Calculations on HfCrZn4 (F-43m) with r2SCAN yield a Hf 5d partial density of states at the Fermi level per eV per Hf atom of 1.63, a Cr 3d partial density of states at the Fermi level per eV per Cr atom of 1.27 and a Zn 3d partial density of states at the Fermi level per eV per Zn atom of 0.015.
With r2SCAN, we obtain for La2IrGe3 (Fmmm) an imaginary part of the interband dielectric function at 0.5 eV of 42, an imaginary part of the interband dielectric function at 0.75 eV of 30, an imaginary part of the interband dielectric function at 1 eV of 23, an imaginary part of the interband dielectric function at 1.25 eV of 18, an imaginary part of the interband dielectric function at 1.5 eV of 22 and an imaginary part of the interband dielectric function at 2 eV of 17.